First-principles data

At the LDA level, cubic Cu3BiS4 [#215] shows an enthalpy of formation of -0.32 eV/atom.

At the vdW-DF-C09 level, trigonal CaY2Te3 [#164] shows an enthalpy of formation of -1.55 eV/atom.

According to BLYP, rhombohedral LaZnPN [#160] has an enthalpy of formation of -0.77 eV/atom.

According to optB88-vdW, rhombohedral Au2Ag3 [#166] has an enthalpy of formation of -0.04 eV/atom.

According to r2SCAN+D3(BJ), monoclinic Ca2Sb2O7 [#12] has an enthalpy of formation of -2.22 eV/atom.

According to r2SCAN, orthorhombic ordered Mo0.5W1.5Ta [#35] has an enthalpy of formation of -0.04 eV/atom.

According to MACE-MPA-0 (machine-learned potential), CsRbSrSe2O8 [R3m] has an enthalpy of formation of -1.68 eV/atom.

According to LDA, orthorhombic MoNi2 [#63] has an enthalpy of formation of -0.11 eV/atom.

At the PBEsol level, monoclinic ZnN6 [#5] (remark: doubtful: two programs disagree under PBEsol) shows an enthalpy of formation of 0.32 eV/atom. Experiment gives ZnN6 (phase not stated) a formation enthalpy of 52 kcal/mol (298.15 K).

According to PET-MAD-S 1.6 (machine-learned potential), trigonal WAlN2 [#156] has an enthalpy of formation of -0.82 eV/atom.

According to PBEsol, tetragonal Y2Pd2PBiO2 [#99] has an enthalpy of formation of -1.84 eV/atom.

At the HSE06 level, InScGaAl2N5 [Cm] shows an enthalpy of formation of -0.98 eV/atom.